First-principles data

Crystal, Symmetry, System, Functional, Remark, Result
the gas-phase dissociative ionization e⁻ + CH2CN → CH2C⁺ + N + 2 e⁻, -, parent molecule: cyanomethyl radical, B2GP-PLYP-D3(BJ)//ωB97X-D3(BJ), not checked against measurements, 0 K thermochemical limit for the reaction 17.72 eV
platinum, Fm-3m, Pb substituting for Pt at the unstable stacking fault for 1/6[11-2] slip on (111), DFT (r2SCAN), -, Bader charge of Pb at the site nearest the fault plane 0.94 e; shortest interatomic distance from Pb at the site adjacent to the fault plane (closest site) 2.815 Å; Bader charge of Pb far from the fault 0.97 e; dNN(Pb) far from the fault 2.819 Å; relaxation volume at a bulk-like site far from the fault plane 6.8 Å³
oxygen vacancy (V_O) in amorphous indium zinc oxide with In:Zn = 1:2, -, "mean over 8 sites with 1 In + 3 Zn around the O site, Fermi level at the conduction band minimum, against ½O2", hybrid DFT (HSE06), a learned potential made the glass; not checked against measurements, ΔEf (charge +2) 2.69 eV
a-Si3N4 surface model with 4.3 NH2 sites and 4.3 NH sites per nm², -, "etch step (*N)3Si(NH2) + HF(g) → (*N)2SiF(NH2) + *NH (HF breaking the Si-N back bond), at the Si that starts bonded to N at 1.73, N at 1.73, N at 1.79 and N at 1.79 Å, whose 1.79 Å bond breaks, 1.16 nm² cell", RPBE//r2SCAN+rVV10, "r2SCAN+rVV10 missed its lab check on barriers; its edge-sharing tetrahedra may be unusually reactive; one patch of a glass that a learned potential made; one site of one small amorphous model; the surface is metastable, as it has a lower form", "reaction barrier measured from the adsorbed initial state 0.89 eV; ΔE‡ measured from the separated reactants 0.41 eV; backward activation energy Ea,b 1.77 eV"
coincidence interface of Ru(0001) with Ti(0001), -, "matched at 16:13 surface cells, rotated by 13.9°, Ti strained by 2.2% and 2.2%", DFT (r2SCAN), an idealized interface, smallest cross-interface Ru-Ti distance 2.32 Å
rock salt AlN with Zn on 6.25% of the cation sites and W on 2.08% of the cation sites, -, "stress-free, one quasi-random Al44Zn3WN48 cell", DFT (LDA), the same calculation in r2SCAN+rVV10 missed its lab check, energy referenced to the wurtzite polymorph 208.6 meV per formula unit
In substituting for Al near the a-Al2O3/a-InGaZnO4 interface, -, "0.8 Å into the amorphous Al2O3 from interface 1, at a site bonded to 4 O, Fermi level at the VBM of amorphous InGaZnO4, against tetragonal In and fcc Al", HISS, one site in one model; not converged with the cell's size; a hybrid's energy for a metal is a doubtful reference; not checked against measurements, "ΔEf, charge state 0 4.97 eV"
gaseous WCl3, -, name: tungsten trichloride, ωB97M-V//ωB97X-D3(BJ), "the doublet is spin-contaminated, so the true gap may differ much", ΔE_elec (doublet − quartet) 0.48 eV